r2SCAN+rVV10 with HSE06 band edges gives Fd-3m CoCr2O4(100) on R-3m CuRhO2(01-12) a valence-band offset (film minus the substrate) of -0.59 eV and a conduction-band offset (film minus the substrate) of 0.97 eV.